Simulation summary

Si dangling bond (backed by three O) with added F near the interface of SiO2 on Si(110), within non-crystalline SiO₂, 4.3 Å from interface no. 2 by HSE (remark: one site in one model; shallow levels aren't counted; a lower structure may be missing) -> stable charge across the gap of Si 0.00 e